Simulation summary

| Crystal | Symmetry | Case | Functional | Remark | Result |
|---|---|---|---|---|---|
| bare Rh(111) | - | N atom (in C6H18N3Si; bonded to 2 C and Si) of reacted SiH(NMe2)3 (split into C6H18N3Si (on Rh) and H (on Rh)), coverage 1.01 per nm² | PBEsol ΔSCF on r²SCAN+rVV10 geometries | not checked against measurements; other products may be lower; the hole is probably overscreened in this small cell | ΔBE(N 1s) vs. N bonded to 2 C and Si in SiH(NMe2)3(g) (adsorbate-free surface work function added) -0.17 eV |
| the second transition state in the aqueous oxidation of the Ga-As bond of GaCl2(H2O)-AsH2 (a cluster model of GaAs) by Br2 | - | 3 further explicit waters, etchant at 1 mol/L, multistep oxidation; at this point: Ga-As breaks | ωB97M-V/SMD//B3LYP-D4 | - | Wiberg bond index of the Ga–As bond to the leaving group 0.10; IAO partial charge of the central Ga 1.04 e; IAO atomic charge on the departing As atom 0.39 e |
| amorphous HfF4 (a-HfF4) | - | reaction Hf* + 4 F* + 4 Si(CH3)3(OCH3)(g) → Hf vacancy + Hf(OCH3)4(g) + 4 SiF(CH3)3(g) at a top Hf atom (originally bonded to 6 F), cell area 1.39 nm² | rev-vdW-DF2//r²SCAN+rVV10 | r2SCAN+rVV10 missed its lab check on which materials etch; one site of one small amorphous model | overall energy of reaction per atom etched 1.99 eV |
| IM2 in NH3-assisted H2O cleavage of the Ge–Si bond of the SiGe model cluster Ge(OH)3–SiH3 in water | - | 3 further explicit waters, etchant at 1 mol/L, associative path; at this point: with the bond broken and a new group on the center | B3LYP-D4/C-PCM | - | Ge–Si(leaving group) distance 4.255 angstrom |
| indium gallium oxide (amorphous, 2 In per 1 Ga) | - | O atom (bonded to 3 In; 3.59 Å from the defect) at an O vacancy (charge 0; the missing O was bonded to 1 In and 2 Ga; nearest metals Ga at 1.5 Å, In at 2.1 Å, Ga at 2.1 Å, In at 3.0 Å and In at 3.5 Å) | LAK on r²SCAN geometries | such values missed their lab check; a learned potential made the glass | C_Q(¹⁷O) 5.37 MHz |
| MoCp(CO)2(NO) adsorbed on Mo(110) precovered with 4.6 O per nm² | - | A = 1.75 nm² | rev-vdW-DF2 | - | shortest bond from adsorbate Mo to surface Mo 2.79 angstrom; nearest surface Mo distance from adsorbate C 2.21 angstrom; nearest surface Mo distance from adsorbate O 2.10 angstrom; nearest surface Mo distance from adsorbate N 2.09 angstrom; maximum Mo–C bond distance in the adsorbate 2.35 angstrom; maximum C–C bond distance in the adsorbate 1.43 angstrom |
| indium gallium oxide (amorphous, 1 In per 1 Ga) | - | O atom (bonded to 1 In and 2 Ga; 2.67 Å from the defect) at interstitial H (charge -1; as H on metal; nearest metals In at 1.8 Å, Ga at 2.9 Å, Ga at 3.0 Å, Ga at 3.2 Å and Ga at 3.3 Å) | HSE06 on r²SCAN geometries | such values missed their lab check; a learned potential made the glass; usually not the lowest form at this charge | C_Q(¹⁷O) 6.80 MHz |
| clean InP(111)A-2×2 | - | reaction Ga(CH3)3(g) → Ga(CH3)2* + CH3* (dissociative adsorption; Ga(CH3)2 goes to the P atom and CH3 to the In atom) at two bonded surface atoms (bare In and bare P), 1.80 nm² cell | r²SCAN+rVV10 | - | formed Ga-P bond length in the final state (FS) 2.43 angstrom; formed C-In bond length in the final state (FS) 2.18 angstrom |
| ZB gallium arsenide | - | pair made of a sulfur-on-arsenic substitution and a copper-on-gallium substitution (S_As–Cu_Ga), ground-state structure at each charge state q | DD-r²SCAN | - | lowest eigenvalue of the elastic dipole tensor in charge state -1, with the Fermi level at the VBM (positive for lattice expansion) -4.9 eV; intermediate principal double-force moment of the defect (elastic dipole, positive = expansive), charge -1, Fermi level at the top of the valence band -4.6 eV; elastic dipole tensor, max. principal value (q = -1, E_F at VBM, > 0 for expansion) -4.6 eV |
| Si2H6* → 2 SiH3* reaction on the mixed cobalt/silicon-terminated CoSi(100) carrying 3.4 CO nm⁻² | - | A = 1.17 nm² | RPBE//rev-vdW-DF2 | the clean surface's value is doubtful | coverage-induced shift of the transition-state energy from its clean-surface value, both relative to the gas phase 0.07 eV |
| alpha-quartz SiO2 | P3221 | Sn on Si's site next to Zr on Si's site, charge +1, spin 1/2, about C1 symmetry, nucleus: Si with 4 O at 1.59 to 1.63 Å, 3.71 Å from the atom with the most spin | HSE06 | the isotropic part lacks core polarization | isotropic part of the ²⁹Si hyperfine tensor 1.49 MHz; anisotropic part b of the silicon-29 hyperfine interaction (where A∥ = a + 2b) -0.34 MHz |
| SiO2 on the polar planes of GaN | - | N atom (bonded to 1 O at 1.49 Å and 2 Ga at 1.94 to 1.95 Å; bonded to the added O; 1.0 Å into the GaN from the interface at the Ga face (0001) of GaN) at a Ga dangling bond (backed by three N) with added O (charge +1; 0.3 Å into the GaN from the interface at the Ga face (0001) of GaN) in a stack | r²SCAN ΔSCF on HSE06 geometries | atoms' shifts narrowly missed their lab check; one small model of the interface | E_B(N 1s) − ⟨E_B⟩(N 1s inside defect-free GaN) 2.08 eV |
| monoclinic (P21/c) HfO2 with Al on 6.25% of the cation sites and Ta on 6.25% of the cation sites | - | clamped to the polar phase's (001) plane at 0% biaxial strain, in its own lowest orientation, one quasi-random Hf28Al2Ta2O64 cell | HSE06 on r²SCAN+rVV10 geometries | not checked against measurements | total energy difference with respect to the Pca2_1 ferroelectric film -47.8 meV per formula unit |
| cation-codoped polar orthorhombic Hf0.5Zr0.5O2 containing Sr (3.12% of cation sites) and W (3.12% of cation sites) | - | zero external stress, single Hf15Zr15SrWO64 SQS cell, concerted ferroelectric switching by O migration across the cation layers via Pbcm | r²SCAN+rVV10 | - | mean distance moved by the anions relative to the cations 0.702 angstrom; mean effective charge of an anion over its switching displacement -2.04 e |
| gas-phase dissociative ionization e⁻ + SbH(NEtMe)2 → Sb(NEtMe)2 + H⁺ + 2 e⁻ | - | - | B2GP-PLYP-D3(BJ)//ωB97X-D3(BJ) | not checked against measurements | thermochemical threshold E_th(0 K) 16.21 eV |
| tetragonal strontium titanate | I4/mcm | manganese-on-titanium substitution (Mn_Ti), charge 0, spin 3/2, about C1 symmetry, nucleus: Sr with 12 O at 2.67 to 2.88 Å, 3.34 Å from the atom with the most spin, mean of 6 alike | DD-PBE0 on HSE06 geometries | some of the distortion may be the host's own; its structure isn't quite that of the measured centre; the isotropic part lacks core polarization | a_iso(⁸⁷Sr) -0.41 MHz; axial part (A∥ − A_iso)/2 of the ⁸⁷Sr hyperfine interaction -0.10 MHz |
| α-quartz GeO2 | P3121 | F on O's site next to F on O's site, charge -1, spin 1/2, about C1 symmetry, nucleus: Ge with 2 O at 1.82 Å, 1 F at 1.83 Å and 1 Ge at 2.67 Å, with the most spin | HSE06 | this charge is never the stable one; the isotropic part lacks core polarization | isotropic ⁷³Ge hyperfine constant -676 MHz; ⁷³Ge dipolar hyperfine constant T (A∥ = a_iso + 2T) -9.63 MHz |
| gas-phase dissociation GaMe3(thf) → GaMe3 + THF | - | thf: tetrahydrofuran | ωB97M-V//ωB97X-D3(BJ) | not checked against measurements | bond cleavage energy at 0 K 0.63 eV |
| unsupported (100) nanosheet comprising 8 cationic layers of t-Hf0.5Zr0.5O2 (P42/nmc) | - | indices based on a 3.6 × 3.6 × 5.2 Å unit cell, layered Hf/Zr ordering, 4 adsorbed H2O per face, 37 Å² surface cell | LDA on r²SCAN+rVV10 geometries | not checked against measurements; it may have no barrier to the lower form; only metastable | energy with respect to the bulk monoclinic (P21/c) phase and isolated H2O at 0 K -185.9 meV per cation |
| non-crystalline Al2O3 layer over a non-crystalline InGaZnO4 underlayer | - | Zn atom (bonded to 4 O at 1.98 to 2.17 Å and 1 F at 2.19 Å; bonded to the added F; 7.0 Å into the amorphous InGaZnO4 from the other interface) at an O vacancy with added F (charge +1; 6.3 Å into the amorphous InGaZnO4 from the interface) in a stack | HSE06 ΔSCF | atoms' shifts narrowly missed their lab check; one small model of the interface | Zn 2p chemical shift relative to the same atom in the absence of the defect 0.54 eV |
| gaseous Hf(OMe)4(thf) | - | name: tetramethoxo(tetrahydrofuran)hafnium | G0W0@ωB97X-D3(BJ)//ωB97X-D3(BJ) | not checked against measurements | binding energy of occupied level 7, counted from the highest, with levels of like energy grouped 12.5 eV; binding energy of occupied level 8, counted from the highest, with levels of like energy grouped 12.8 eV; binding energy of occupied level 9, counted from the highest, with levels of like energy grouped 13.0 eV; binding energy of occupied level 10, counted from the highest, with levels of like energy grouped 14.3 eV; binding energy of occupied level 11, counted from the highest, with levels of like energy grouped 14.4 eV; binding energy of occupied level 12, counted from the highest, with levels of like energy grouped 14.5 eV |
| cubic Y2O3 | Ia-3 | Si on Y's site next to interstitial H, charge 0, on the Y site with 6 O at 2.28 Å, atom: Si with 1 H at 1.45 Å and 3 O at 1.68 Å, part of the defect | r²SCAN | - | ground-state Bader charge of Si 3.03 e |
| deposition of W(s) from WBr5(g) and 5/2 CH3CH2OH(g), releasing 5/2 CH3CHO(g) and 5 HBr(g) | - | - | r²SCAN+rVV10//rev-vdW-DF2 | this method missed its lab check, putting depositions too far uphill | reaction energy (electronic) 3.56 eV; free energy change of the reaction at 200 °C, 1 bar of each gas 0.18 eV; free energy change of the reaction at 300 °C, 1 bar of each gas -0.38 eV; free energy change of the reaction at 400 °C, 1 bar of each gas -0.93 eV |
| amorphous GeSe2 | - | one CO2 molecule, at one cell's lowest site, centred 3.47 Å from the nearest atom of the undisturbed glass, closest contact O to Se 3.31 Å | r²SCAN on r²SCAN+rVV10 geometries | not checked against measurements; a learned potential made the glass | gas insertion energy E_ins (w.r.t. the free gas, negative for binding) -0.21 eV |